Simulation summary

Task: estimate the rev-vdW-DF2//r2SCAN+rVV10 result for the reaction NH2* + HCOOH → O2CH* + NH3 (surface group's replacement) on β-Si3N4(10-10) with 4.5 NH2 and 4.5 NH per nm² (1.32 nm² cell) (remark: not checked against measurements; a barrierless path may exist).
Answer: activation energy with respect to the adsorbed reactant 0.95 eV, energy of the transition state above the separated reactants 0.08 eV and reverse barrier from the adsorbed products 0.94 eV

Q: What does r2SCAN+rVV10 give for the etch step (*CH2)(*O)2SiF + HF(g) + NH3(g) → (*CH2)(*O)SiF2 + *OH + NH3(g) (HF breaking the Si-O back bond, with NH3 as the proton's relay; CH2 in place of one of the site's O neighbours) on α-cristobalite SiO2(101) slab terminated by 4.9 single Si–OH groups per nm² of surface (1.63 nm² surface cell) (remark: this method missed its lab check on barriers; a lower adsorbed state, with the proton already passed, may exist)?
A: The reaction barrier measured from the adsorbed initial state is 1.01 eV.

Task: estimate the HSE06-D3(BJ)//r2SCAN+rVV10 result for the etch step (*Ge)(*Si)(*SiF)SiF + HF(g) → (*Si)(*SiF)SiF2 + *GeH (HF breaking the Si-Ge back bond; Ge in place of one of the site's Si neighbours) on Si(100)-(2×1), with one F on each dimer atom (1.18 nm² cell) (remark: r2SCAN+rVV10 missed its lab check on barriers).
Answer: reaction barrier measured from the adsorbed initial state 1.57 eV, ΔETS vs. isolated reactants 1.26 eV and backward activation energy Ea,b 1.67 eV

Task: estimate the HSE06-D3(BJ)//r2SCAN+rVV10 result for the reaction O-H* + Hf(MeCp)2Me(OMe) → O-Hf(MeCp)2(OMe)* + CH4 (Hf(MeCp)2Me(OMe) = methoxo(methyl)bis(methylcyclopentadienyl)hafnium) on OH-terminated amorphous Al2O3 (7.2 OH nm⁻²) (2.22 nm² supercell) (remark: r2SCAN+rVV10 missed its lab check on barriers; includes a rearrangement of the surface; one patch of a glass that a learned potential made; the slab has a lower form).
Answer: energy barrier with respect to the adsorbed state 0.71 eV

Q: What does ωB97M-V//r2SCAN+rVV10 give for the reaction C6H11O* + H* → C6H12O at a full inhibitor layer of 3-hexyne (bound by hexyne + H* → C6H11*; 2.5 per nm²) on OH-terminated amorphous HfO2 (6.7 OH nm⁻²) (1.19 nm² supercell) (remark: r2SCAN+rVV10 missed its lab check on layers' densities and losses; one patch of a glass that a learned potential made)?
A: The activation barrier is 0.64 eV, the reaction energy with products adsorbed is 0.35 eV, the reaction energy including product desorption is 1.70 eV and the energy required to desorb the gaseous product is 1.35 eV.

Q: What does r2SCAN+rVV10 give for the reaction Ru(dmbd)(CO)3 → Ru(dmbd)(CO)2* + CO* (Ru(dmbd)(CO)3 = tricarbonyl(2,3-dimethylbutadiene)ruthenium) at a full inhibitor layer of pyridine (bound by pyridine → C5H4N* + ½ H2; 4.5 per nm²), less one molecule per cell, on bare TiN(100) (1.78 nm² cell) (remark: not checked against measurements; its electronic state is in doubt)?
A: The energy barrier with respect to the adsorbed state is 1.55 eV.

Task: estimate the optB88-vdW//r2SCAN+rVV10 result for the reaction Ge-H* + BuSH → Ge-SBu* + H2 (BuSH = butanethiol) on Si0.5Ge0.5(100), with OH on each dimer's Si and H on its Ge, on alternate sides of the row (1.22 nm² cell) (remark: r2SCAN+rVV10 missed its lab check on barriers; one random arrangement of the alloy).
Answer: energy barrier with respect to the adsorbed state 1.46 eV and saddle-point energy relative to the isolated reactants 0.69 eV

Task: estimate the rev-vdW-DF2//r2SCAN+rVV10 result for the reaction In (adatom) + Si (top layer) → In (top layer) + Si (adatom) (an adatom's exchange into the top layer) on clean Si(001)-2×1, strained by −1.5% in its plane (2.29 nm² cell) (remark: not checked against measurements).
Answer: activation energy 1.68 eV and ΔE‡_rev 0.67 eV

Task: estimate the rev-vdW-DF2//r2SCAN+rVV10 result for the reaction O-H* + MoO2Br2 → O-MoO2Br* + HBr on amorphous TiO2 with 4.1 OH per nm² (1.46 nm² cell) (remark: r2SCAN+rVV10 missed its lab check on barriers; a higher saddle may lie on the way; a lower path may exist; one patch of a glass that a learned potential made).
Answer: energy barrier with respect to the adsorbed state 0.43 eV and saddle-point energy relative to the isolated reactants -0.57 eV